Al3O3N in the amorphous state, reaction Al-N + H2O → Al-OH + H-N of one molecule with one Al-N bond, at one 1.87 Å bond picked for a low transition state, with the attacked Al bonded to 3 O and 1 N, and the leaving N to 4 Al at angles of 87°, 116° and 129° to the bond, in the product | r2SCAN+rVV10 (remark: a learned potential made the glass; other bonds change too; the attacked bond doesn't fully break) | separation between the Al under attack and the departing N 1.94 angstrom | separation between the Al under attack and the incoming molecule's O 2.23 angstrom | O–H distance (O from the molecule, H the transferred atom) 2.04 angstrom | N···H distance (leaving atom to transferred atom) 1.03 angstrom
amorphous AlN, reaction Al-N + H2 → Al-H + H-N of one molecule with one Al-N bond, at one 2.09 Å bond picked for a low transition state, with the attacked Al bonded to 4 N, and the leaving N to 4 Al at angles of 107°, 107° and 130° to the bond, in the product | r2SCAN+rVV10 (remark: a learned potential made the glass; other bonds change too; the molecule falls apart with no barrier) | separation between the Al under attack and the departing N 3.32 angstrom | distance from the molecule-derived attacking H to the attacked Al site 1.65 angstrom | r(attacking H···transferred H) 1.57 angstrom | N···H distance (leaving atom to transferred atom) 1.04 angstrom